Compound & Symmetry & Case & Theory & Remark & Result \\
\hline
BiCuS (bismuth copper sulfide) & P1 & hydrogen in an interstitial position & a hydrogen-like model (on r²SCAN's band mass) & a hydrogen-like estimate & position of the defect's donor level below E$_{CBM}$ 0.02 eV; deepest defect transition level, from the nearer of the VBM and CBM 0.02 eV \\
HgZn$_2$Ge$_3$I$_{12}$ & Pm & gallium substituting for germanium & r²SCAN+rVV10, against HSE06's band edges & relaxed again to a c axis 6% shorter than its try's & position of the defect's donor level below E$_{CBM}$ 0.60 eV; acceptor energy level E$_A$ measured from the top of the valence band 1.09 eV; deepest defect transition level, from the nearer of the VBM and CBM 0.60 eV \\
MgBe3Te4 & P-4m2 & interstitial H & r²SCAN+rVV10, against HSE06's band edges & - & position of the defect's donor level below E$_{CBM}$ 1.86 eV; acceptor energy level E$_A$ measured from the top of the valence band 0.84 eV; deepest defect transition level, from the nearer of the VBM and CBM 0.84 eV; formation energy of H_i⁺ at the VBM 1.35 eV \\
trechmannite (AgAsS$_2$) & - & phosphorus substituting for sulfur & r²SCAN, against HSE06's band edges & - & position of the defect's donor level below E$_{CBM}$ 1.68 eV; acceptor energy level E$_A$ measured from the top of the valence band 0.97 eV; deepest defect transition level, from the nearer of the VBM and CBM 0.97 eV; acceptor-related emission peak energy 1.08 eV; classical capture barrier height in the configuration coordinate diagram 0.99 eV \\
SbSiAs$_4$Te$_3$ & P$\bar{3}$ & hydrogen in an interstitial position & r²SCAN+rVV10, against HSE06's band edges & - & position of the defect's donor level below E$_{CBM}$ 1.02 eV; acceptor energy level E$_A$ measured from the top of the valence band 0.03 eV; deepest defect transition level, from the nearer of the VBM and CBM 0.03 eV; formation energy of interstitial H⁺ with the Fermi level at the valence band maximum (H$_2$ gas reference) 1.50 eV \\
TlAlS$_2$ (thallium aluminum sulfide) & C2/c & beryllium substituting for aluminum & r²SCAN+rVV10, against HSE06's band edges & - & position of the defect's donor level below E$_{CBM}$ 2.11 eV; dopant acceptor ionization energy E$_A$ − E$_V$ 0.42 eV; deepest defect transition level, from the nearer of the VBM and CBM 0.42 eV \\
Ca2SeS & R-3m & P on S's site & r²SCAN+rVV10, against HSE06's band edges & - & position of the defect's donor level below E$_{CBM}$ 3.04 eV; dopant acceptor ionization energy E$_A$ − E$_V$ 1.08 eV; deepest defect transition level, from the nearer of the VBM and CBM 1.08 eV \\
YAl$_3$C$_3$ (yttrium aluminum carbide) & P6$_3$/mmc & hydrogen in an interstitial position & a hydrogen-like model (on r²SCAN's band mass) & a hydrogen-like estimate & position of the defect's donor level below E$_{CBM}$ 0.00 eV; deepest defect transition level, from the nearer of the VBM and CBM 0.00 eV \\